Calculated properties

Ta_Cu substitutional defect at the Σ5(210)[001] STGB in fcc Cu, 1 Ta atom per 0.14 nm² of GB, loaded normal to the GB at 0 K, lateral dimensions fixed, 30-site bicrystal, minimum width 3.6 Å, GB spacing 12 Å, strain relative to the clean bicrystal length, tension positive
functional: RPBE
normal stress σ at a strain of 18%: 15.4 GPa
normal stress σ at a strain of 21%: 16.1 GPa
normal stress σ at a strain of 24%: 16.4 GPa
normal stress σ at a strain of 25.5%: 16.4 GPa
normal stress σ at a strain of 26.25%: 16.4 GPa